DFT results

At the HSE06 hybrid DFT level, AlBAs2 (P-4m2, tetragonal) (+0.5% biaxial strain in the (001) plane) shows a calculated smallest direct gap of 1.460 eV.

At the DFT (PBEsol) level, VPd2Zn (P4/mmm, tetragonal) shows a lowest optical phonon at the zone centre (negative if imaginary) of 110.1 cm⁻¹, a resistivity from phonons at 300 K (in the basal plane) of 18.39 μΩ cm, a resistivity from phonons at 300 K (along c) of 10.96 μΩ cm and an electrons' mean free path at 300 K of 9.198 nm.

According to rVV10, α-AuO2F6 has a magnetic moment of 0.1 μB/atom.

At the r2SCAN meta-GGA level, BaSrHf3S8 (Cm, monoclinic) shows a density of 4.910 g/cm³, a mean distance to the nearest neighbour of 2.593 Å, a lattice constant a of 14.62 Å, a lattice constant b of 7.606 Å, a lattice constant c of 6.517 Å and a β of the conventional cell of 108.4 °.